| formula | symmetry | case | method | enthalpy of formation [eV/atom] | measured |
|---|---|---|---|---|---|
| CuFeI4 | I-4, #82 | - | r2SCAN+rVV10 | -0.30 | - |
| Lu(CN2)F | Pmmm | - | r2SCAN meta-GGA | -1.80 | - |
| Na2Mn5O10 | C2/m, #12 | - | r2SCAN+U | -1.96 | - |
| Na3Fe2SbO6 | C2/m, #12 | - | DFT (PBE) | -1.37 | - |
| Hg2S | Pnma | - | r2SCAN+rVV10 | -0.08 | - |
| Ra2LaPaO6 | R-3 | - | r2SCAN meta-GGA | -3.51 | - |
| Li13Cr5O18 | Fddd, #70 | - | r2SCAN+U+rVV10 | -2.13 | - |
| SrBiO2Br | I4mm, #107 | - | DFT (PBE) | -1.90 | - |
| MgTa2B4C | P63/mmc, #194 | - | r2SCAN meta-GGA | -0.55 | - |
| Na2CuAlP2 | Ibam, #72 | - | r2SCAN meta-GGA | -0.59 | - |
| LuAuO2 | R-3m | - | r2SCANh | -2.43 | - |
| K3FeF6 | Fm-3m, #225 | - | r2SCAN+U | -2.91 | - |
| Ni9Zn7B4 | Cm, #8 | - | r2SCAN meta-GGA | -0.22 | - |
| Sr2FeCrO6 | C2/m, #12 | - | r2SCAN+U | -2.42 | - |
| Ba3Ti2Tc2O11 | C2/m, #12 | - | r2SCAN+U | -2.87 | - |
| Ba2WO5 | Pnma, #62 | - | r2SCAN meta-GGA | -2.95 | - |
| Li2ReO3 | C2/m, #12 | - | r2SCAN meta-GGA | -1.94 | - |
| MgInF3 | Pm-3m, #221 | - | r2SCAN meta-GGA | -2.96 | - |
| KTbSe4 | P4/nbm, #125 | - | DFT (PBE) | -1.17 | - |
| Mn5Be2CN | Pmm2, #25 | - | r2SCAN+rVV10 | -0.14 | - |
| ThFe2P2 | I4/mmm, #139 | - | DFT (PBE) | -1.01 | - |
| CeRu3Ga2 | P6/mmm, #191 | - | r2SCAN meta-GGA | -0.36 | - |
| AlB4O6N | F-43m, #216 | - | r2SCAN meta-GGA | -2.56 | - |
| LuHCl2 | P63/mmc, #194 | - | HSE06 hybrid DFT | -1.86 | - |
| GeTa2Te4 | P21/c, #14 | - | r2SCAN meta-GGA | -0.43 | - |
| Cs5AgSn4 | I-4m2, #119 | - | DFT (PBE) | -0.14 | - |
| Cu(NH3)2Br | C2/c, #15 | - | r2SCAN+rVV10 | -0.44 | - |
| FeBe4Al | F-43m | no spin | r2SCAN meta-GGA | -0.16 | - |
| Rb2LiDyCl6 | I4/m, #87 | - | r2SCAN+rVV10 | -2.48 | - |
| GaAlO3 | R3c | - | r2SCAN meta-GGA | -2.68 | - |
| Rb2Sr(SeO4)2 | R-3m, #166 | - | r2SCAN meta-GGA | -1.70 | - |
| KAlSi3O8 | Pna21, #33 | - | r2SCAN0 | -3.10 | KAlSi3O8 (orthoclase, C2/m): formation enthalpy -3807 kJ/mol, or -3.0353 eV/atom (single crystal, 298 K) |